Computed values

Q: What does HSE06 give for BiTeBr (P63mc)?
A: The calculated direct gap Eg^dir is 1.74 eV.
As measured, BiTeBr (P3m1) has a smallest direct gap of 0.5 eV (295 K, absorption edge).

Task: estimate the HSE06 result for K2Mg2BiSb (P4/nmm, No. 129).
Answer: calculated direct gap Eg^dir 1.30 eV

Task: estimate the r2SCAN+U result for Y3Fe2Mo2O13 (P1).
Answer: calculated direct gap Eg^dir 1.48 eV

Task: estimate the HSE06 result for Li2Mg(CO3)2 (R3, No. 146).
Answer: calculated direct gap Eg^dir 6.70 eV

Q: What does r2SCAN+D4 give for Li3MoBr6 (P31m)?
A: The calculated direct gap Eg^dir is 1.83 eV.

Q: What does r2SCAN+U give for Li3Co5O10 (C2/m, No. 12)?
A: The calculated direct gap Eg^dir is 1.64 eV.

Q: What does HSE06 give for Hg2TeI2 (P21, No. 4)?
A: The calculated direct gap Eg^dir is 2.28 eV, the density is 6.30 g/cm3 and the formation energy with respect to competing phases is 11 meV per atom.

Q: What does PBE0 give for K2Mg(CO3)(HCO3)2·H2O (P1)?
A: The calculated direct gap Eg^dir is 6.65 eV and the density is 2.00 g/cm3.